{"compound": "MoSi₄C₅", "space_group": "P3m1", "system": "neutral V_C (site 5 of 5), 40-atom cell, μi = μi(pure element)", "method": "PBEsol", "E_f [eV]": 0.78}
{"compound": "WMoGeSi3", "space_group": "P4mm", "method": "PBEsol", "volume per atom [Å³ per atom]": 13.7}
{"compound": "nickel hydride", "space_group": "Fm3̄m", "system": "(110) surface plane, d_slab = 11.7 Å", "method": "r²SCAN", "film thickness measured between the outermost atomic centers [Å]": 10.28, "minimum nearest-neighbour distance [Å]": 1.705}
{"compound": "cubic perovskite potassium manganese fluoride", "space_group": "Pm3̄m", "method": "PBEsol", "calculated maximum gap around the Fermi energy [eV]": 2.139, "calculated HOMO-LUMO energy gap ΔEHL [eV]": 2.139}
{"compound": "Ti₃Cr₂N₅ (titanium chromium nitride)", "space_group": "C2/m", "system": "(100) surface plane, d_slab = 17.0 Å", "method": "r²SCAN", "remark": "doubtful: it includes the strain energy of another functional's geometry", "surface energy per unit area [J m-2]": 3.04}
{"compound": "In₃SbS₂Se₄", "space_group": "Cm", "method": "PBE+D3(BJ)", "cell parameter a [Å]": 6.907, "lattice parameter b [Å]": 3.919, "lattice parameter c [Å]": 18.56, "∠(a, c) of the conventional cell [degrees]": 90.42}
{"compound": "Ta2Nb2Se3STe4", "system": "sheet", "method": "PBE+rVV10L", "remark": "doubtful: it includes the strain energy of another functional's geometry", "formation energy [eV per atom]": -0.58}
{"compound": "Co3IrC", "space_group": "Pm-3m", "method": "PET-OMat-S (machine-learned potential)", "formation energy [eV per atom]": 0.27}